dissociation of adsorbed NH3 into NH2* and H* on Ru(0001) bearing 1.3 hexafluoroacetylacetonate per nm², 1.59 nm² cell, hfac: hexafluoroacetylacetonate by rev-vdW-DF2 (remark: this method missed its lab check on clean surfaces' barriers; any barrier to entering the layer is left out) -> energy of the transition state relative to the gas-phase reactant -0.09 eV